Computed values

When Ga₃Fe₃Si₂ in P1̄ is calculated with r2SCAN, the maximum on-site magnetic moment is 1.93 μ_B, the net magnetization is 0.00 T, the spin polarization ratio at the Fermi energy (absolute value) is 0.00 % and the E(lowest non-FM order) − E(FM) is -30 meV per magnetic atom. When FeCaLiN₂ in C2/m is calculated with r2SCAN, the maximum on-site magnetic moment is 1.78 μ_B, the net magnetization is 0.00 T and the E(lowest non-FM order) − E(FM) is -259 meV per magnetic atom.